First-principles data

When IrSi (space group Pnma) (0.2 at.% excess Si) is calculated with r2SCAN + transition-state theory with r2SCAN vibrations (remark: this method missed its lab check on diffusion in compounds; the perfect crystal would probably distort at 0 K; a lower path may exist; the crystal distorts easily, so it may depend on the cell; may not be converged with the cell's size), the Arrhenius activation energy at 300 °C of the net-transport (not tracer) diffusivity of whole formula units (along a) is 3.16 eV, the log10 of the net-transport (not tracer) diffusivity of whole formula units in cm²/s at 100 °C (along a) is -45.8, the log10 of the net-transport (not tracer) diffusivity of whole formula units in cm²/s at 300 °C (along a) is -30.9, the log10 of the net-transport (not tracer) diffusivity of whole formula units in cm²/s at 400 °C (along a) is -26.7, the prefactor of the net-transport (not tracer) diffusivity of whole formula units (along a) is 0.0008 cm²/s and the activation volume of the net-transport (not tracer) diffusivity of whole formula units (along a) is 0.74 atomic volumes.

When Al in place of Hf paired with a vacancy of O at the 180° domain wall on (100) in polar orthorhombic (Pca21) HfO2 (with the tetragonal pattern kept and the polar layers in register, charge +1, defect at (0, 0, 0) and (0.25, -0.25, 0.25) of the non-polar parent's cell, 3-fold O site, one defect per 51 Å² of wall) is calculated with r2SCAN+rVV10, the shortest bond of Al (at its best place at the wall) is 1.82 Å, the Bader charge of Al (at its best place at the wall) is 2.59 e, the shortest bond of Al (in its preferred domain) is 1.81 Å and the Bader charge of Al (in its preferred domain) is 2.59 e.